Ag2AuCu5 [Cmmm] | PBEsol+D3(BJ) (remark: doubtful: it includes the strain energy of another functional's geometry) | enthalpy of mixing ΔH_mix from the Cmmm end members Au3Cu5 and Ag3Cu5 -16.11 meV/atom